otherwise hydrogen-terminated Si(110) surface, band of the bend of SiH bonded to three Si (the higher in wavenumber of 2 such; one mode per cell) at the reacting site before the step SiH3CH3(g) → SiH2CH3* + H* (at two bonded surface atoms (bare Si and bare Si)), supercell cross-section 1.3 nm² / r2SCAN+rVV10 / harmonic wavenumber: 648 cm-1 / harmonic wavenumber with D in place of H: 484 cm-1